{"compound": "TiGe2O6", "space_group": "No. 21", "method": "rigid-ion Morse (force field)", "remark": "doubtful: the cell and its end members may not have kept one structure", "excess enthalpy over a mechanical mixture of P6222 TiO2 and P6222 GeO2 [meV/atom]": 0.887}